Simulation summary

- cristobalite-type boron phosphate, biaxial ε∥ = +3%, (100) plane: MACE-MPA-0+D3(BJ) (machine-learned potential) energy relative to the unstrained cell 11.27 meV/atom, mean in-plane stress, positive in tension 5.455 GPa
- hcp magnesium (P63/mmc, no. 194), biaxial ε∥ = +3%, (0001) plane: r2SCAN (remark: doubtful) energy relative to the unstrained cell 10.10 meV/atom
- zinc-blende AlP (F-43m), +1% uniaxial strain along [111]: RPBE energy relative to the unstrained cell 0.970 meV/atom, uniaxial stress, positive in tension 1.474 GPa
- GaAl2P2Sb (P3m1, no. 156), under uniaxial strain of +1% in the [0001] direction: PET-OMat-S (machine-learned potential) energy relative to the unstrained cell 0.915 meV/atom, uniaxial stress, positive in tension 1.224 GPa
- Ni2Ga3 (P-3m1, no. 164), +2% (0001) biaxial strain, out-of-plane dimension fixed: r2SCAN (remark: doubtful) energy relative to the unstrained cell 10.76 meV/atom
- sphalerite zinc selenide, under uniaxial strain of +1% in the [001] direction: Stillinger-Weber (force field) energy relative to the unstrained cell 0.428 meV/atom, uniaxial stress, positive in tension 0.606 GPa
- hexagonal zinc sulfide, +1.5% (0001) biaxial strain, out-of-plane dimension fixed: LDA energy relative to the unstrained cell 5.199 meV/atom, mean in-plane stress, positive in tension 2.864 GPa
- ceria (CeO2) (Fm-3m, no. 225), +2% strain along the [111] axis, no transverse cell relaxation: SevenNet-0 (machine-learned potential) energy relative to the unstrained cell 3.696 meV/atom, uniaxial stress, positive in tension 4.255 GPa
- rock-salt calcium sulfide, biaxial ε∥ = -0.8%, (111) plane: PET-OMat-S (machine-learned potential) energy relative to the unstrained cell 1.101 meV/atom, mean in-plane stress, positive in tension -0.946 GPa
- diamond (carbon), +1.6% strain along the [001] axis, no transverse cell relaxation: RPBE energy relative to the unstrained cell 4.514 meV/atom, uniaxial stress, positive in tension 16.08 GPa
- KTaO3 (Pm-3m), -1.2% biaxial strain in the (001) plane: PBEsol energy relative to the unstrained cell 6.370 meV/atom, mean in-plane stress, positive in tension -6.532 GPa
- rutile zinc fluoride, biaxial ε∥ = +1%, (001) plane: PBEsol energy relative to the unstrained cell 0.630 meV/atom, mean in-plane stress, positive in tension 1.308 GPa
- aluminum antimonide (AlSb) (F-43m, no. 216), under uniaxial strain of +3% in the [001] direction: PBE energy relative to the unstrained cell 4.894 meV/atom, uniaxial stress, positive in tension 1.762 GPa
- 6H-SiC (P63mc), +1.5% uniaxial strain along [0001]: PET-OMat-S (machine-learned potential) energy relative to the unstrained cell 3.726 meV/atom, uniaxial stress, positive in tension 7.527 GPa
- MgHgS2 (P-4m2, no. 115), +2% (001) biaxial strain, out-of-plane dimension fixed: LDA energy relative to the unstrained cell 7.699 meV/atom, mean in-plane stress, positive in tension 2.560 GPa
- TiSiC2 (P-4m2, no. 115), biaxial ε∥ = -1.6%, (110) plane: PET-MAD-S 1.6 (machine-learned potential) energy relative to the unstrained cell 4.514 meV/atom, mean in-plane stress, positive in tension -3.932 GPa
- cubic BaF2 (Fm-3m), +2.4% uniaxial strain along [001]: PET-OMat-S+D3(BJ) (machine-learned potential) energy relative to the unstrained cell 2.448 meV/atom, uniaxial stress, positive in tension 1.604 GPa
- bcc molybdenum, under uniaxial strain of +2% in the [111] direction: spline MEAM (force field) energy relative to the unstrained cell 4.826 meV/atom, uniaxial stress, positive in tension 4.854 GPa
- O3-NaCoO2 (R-3m), +0.5% biaxial strain in the (0001) plane: PBEsol energy relative to the unstrained cell 0.450 meV/atom, mean in-plane stress, positive in tension 1.854 GPa
- MgZnO2 (P4/mmm, no. 123), shear strain of +3% between the [001] and [100] directions: PET-MAD-S 1.6 (machine-learned potential) energy relative to the unstrained cell 3.167 meV/atom, shear stress 3.527 GPa
- LaZn (Pm-3m, no. 221), biaxial ε∥ = -1.5%, (110) plane: PET-OMat-S (machine-learned potential) energy relative to the unstrained cell 3.303 meV/atom, mean in-plane stress, positive in tension -1.383 GPa
- alpha-germanium telluride, biaxial ε∥ = +1.2%, (0001) plane: PBE energy relative to the unstrained cell 1.984 meV/atom, mean in-plane stress, positive in tension 1.032 GPa
- B2 MgAg (Pm-3m, no. 221), biaxial ε∥ = +2.4%, (110) plane: PBEsol (remark: doubtful) energy relative to the unstrained cell 8.474 meV/atom
- Heusler LiPd2Ge (Fm-3m), -3% uniaxial strain along [001], other dimensions held: PET-MAD-S 1.6 (machine-learned potential) energy relative to the unstrained cell 4.010 meV/atom, uniaxial stress, positive in tension -3.290 GPa
- GaAlN2 (R3m), +1% uniaxial strain along [1-100]: PBE energy relative to the unstrained cell 0.980 meV/atom, uniaxial stress, positive in tension 2.892 GPa
- wurtzite germanium carbide (P63mc, no. 186), +2% (0001) biaxial strain, out-of-plane dimension fixed: PBEsol energy relative to the unstrained cell 13.52 meV/atom, mean in-plane stress, positive in tension 9.352 GPa
- cubic mercuric fluoride, under uniaxial strain of -2.4% in the [111] direction: PBE+D3(BJ) energy relative to the unstrained cell 0.839 meV/atom, uniaxial stress, positive in tension -0.936 GPa
- ScInN2 (P-4m2, no. 115), +2.4% strain along the [001] axis, no transverse cell relaxation: PBEsol energy relative to the unstrained cell 4.032 meV/atom, uniaxial stress, positive in tension 3.951 GPa
- antifluorite Na2S (Fm-3m), +1.5% biaxial strain in the (110) plane: MACE-MPA-0 (machine-learned potential) energy relative to the unstrained cell 2.131 meV/atom, mean in-plane stress, positive in tension 0.934 GPa
- wurtzite zinc telluride, biaxial ε∥ = -3.6%, (0001) plane: PET-MAD-S 1.6 (machine-learned potential) energy relative to the unstrained cell 25.30 meV/atom, mean in-plane stress, positive in tension -4.159 GPa
- purple gold (AuAl2), +1.6% (110) biaxial strain, out-of-plane dimension fixed: EAM (force field) energy relative to the unstrained cell 3.336 meV/atom, mean in-plane stress, positive in tension 1.648 GPa
- beta-Sn (I41/amd), +2% biaxial strain in the (001) plane, other dimensions held: PBE+D3(BJ) (remark: doubtful) energy relative to the unstrained cell 8.743 meV/atom